Calculated properties

* Y2Au2Si3 (P21/m), neutral Si vacancy (3-fold site), 28-atom cell: HSE06 hybrid DFT near-Fermi-level density of states (DOS, window half-width ≈ 0.4 eV) 0.250 states/eV per atom
* NiAs-type titanium monoselenide, Ga_Ti defect, 1 out of 18: HISS near-Fermi-level density of states (DOS, window half-width ≈ 0.4 eV) 0.447 states/eV per atom
* Au2Mg2Ca (I4/mmm): r2SCAN meta-GGA near-Fermi-level density of states (DOS, window half-width ≈ 0.4 eV) 0.415 states/eV per atom
* V3Sr2BaO9 (P-3m1): r2SCAN meta-GGA (remark: doubtful: the cells may be in different spin or electronic states, so their differences needn't come from the stated change) near-Fermi-level density of states (DOS, window half-width ≈ 0.4 eV) 0.359 states/eV per atom
* In2CuPt9 (P4/mmm), neutral v_Pt defect (site 4 of 4), 24-atom supercell: r2SCAN meta-GGA near-Fermi-level density of states (DOS, window half-width ≈ 0.4 eV) 0.739 states/eV per atom
* InBi4Te7 (P-3m1): WC near-Fermi-level density of states (DOS, window half-width ≈ 0.4 eV) 0.224 states/eV per atom
* Ga3Pd2RhMg3 (P-62m), Ca_Mg defect, 1 out of 9: r²SCAN+SOC near-Fermi-level density of states (DOS, window half-width ≈ 0.4 eV) 0.344 states/eV per atom
* PbFrSb (C2/m), Bi_Sb defect, 1 out of 12: HSE06 hybrid DFT near-Fermi-level density of states (DOS, window half-width ≈ 0.4 eV) 0.140 states/eV per atom
* Al3AuY3Si2 (P31m): HSE06 hybrid DFT near-Fermi-level density of states (DOS, window half-width ≈ 0.4 eV) 0.368 states/eV per atom
* ZnAg5Mg (P4/mmm), neutral Ag_Mg defect, 28-atom supercell: DFT (PBEsol) near-Fermi-level density of states (DOS, window half-width ≈ 0.4 eV) 0.305 states/eV per atom
* V2NbHfO8 (Cm), Ta_V defect (6-fold site), 1 out of 6: r2SCAN meta-GGA near-Fermi-level density of states (DOS, window half-width ≈ 0.4 eV) 0.083 states/eV per atom, near-E_F spin polarization 98.21 %, total magnetic moment per cell 9 μ_B, largest on-site spin moment 1.661 μ_B
* A15 PtNb3 (Pm-3n): WC near-Fermi-level density of states (DOS, window half-width ≈ 0.4 eV) 1.112 states/eV per atom
* Pd6Y2Sb3 (P-62m): DFT (PBEsol) near-Fermi-level density of states (DOS, window half-width ≈ 0.4 eV) 0.434 states/eV per atom, Voigt–Reuss–Hill shear modulus 25.01 GPa, Young's modulus (Voigt–Reuss–Hill average) 69.79 GPa, elastic constant C11 138.3 GPa, elastic constant C12 107.8 GPa, elastic constant C13 88.17 GPa
* Ir3Ta2Mg2 (R-3m), neutral v_Ir defect (14-fold site), 28-atom supercell: r²SCAN+SOC near-Fermi-level density of states (DOS, window half-width ≈ 0.4 eV) 0.420 states/eV per atom
* Fe8Sc3Mg (R3m), neutral Mg_Sc defect (next to 12 Fe, 1 Mg and 3 Sc), 36-atom supercell: r2SCAN meta-GGA near-Fermi-level density of states (DOS, window half-width ≈ 0.4 eV) 0.787 states/eV per atom, near-E_F spin polarization -53.10 %, total magnetic moment per cell 48.95 μ_B, largest on-site spin moment 2.634 μ_B
* InTi3N2 (P6_3/mmc): OFR2 near-Fermi-level density of states (DOS, window half-width ≈ 0.4 eV) 0.529 states/eV per atom
* La3InGa (Fmmm): LAK near-Fermi-level density of states (DOS, window half-width ≈ 0.4 eV) 0.764 states/eV per atom
* A15 PdV3 (Pm-3n), Mo_V defect, doped with 4.17% molybdenum: HSE06 hybrid DFT near-Fermi-level density of states (DOS, window half-width ≈ 0.4 eV) 0.860 states/eV per atom
* ZnPt2MgSr (I-4m2), Y_Sr defect, 1 out of 5: r²SCAN+SOC near-Fermi-level density of states (DOS, window half-width ≈ 0.4 eV) 0.362 states/eV per atom
* NbTi2HfN4 (Cmmm), Se_N defect (next to 2 Hf, 2 Nb and 2 Ti), 1 out of 16: HSE06 hybrid DFT near-Fermi-level density of states (DOS, window half-width ≈ 0.4 eV) 0.250 states/eV per atom
* TiFe2Ga (Fm-3m), neutral Ga-on-Ti antisite, 32-atom cell: BEEF-vdW near-Fermi-level density of states (DOS, window half-width ≈ 0.4 eV) 0.876 states/eV per atom, near-E_F spin polarization -47.19 %, largest on-site spin moment 0.984 μ_B
* Ca2MgZn4Al3 (P-4m2), neutral Zn vacancy (site 1 of 3), 30-atom cell: r2SCAN meta-GGA near-Fermi-level density of states (DOS, window half-width ≈ 0.4 eV) 0.420 states/eV per atom
* VTi2Si2Ge (Cmmm), neutral antisite vanadium on the germanium sublattice, 36-atom supercell: r2SCAN meta-GGA near-Fermi-level density of states (DOS, window half-width ≈ 0.4 eV) 0.680 states/eV per atom
* GeSi3C3Sn (P1): DFT-LDA near-Fermi-level density of states (DOS, window half-width ≈ 0.4 eV) 0.135 states/eV per atom